1. F dopant at the O site of amorphous Ga-Zn-O with cation ratio Ga:Zn = 1:1, at an O site originally bonded to Ga at 1.84 Å, Ga at 1.86 Å, Zn at 1.94 Å: HSE06 (relaxed in HSE06) (remark: a learned potential made the glass; not checked against measurements; one site in one model) E_CBM - E(-/+) -0.34 eV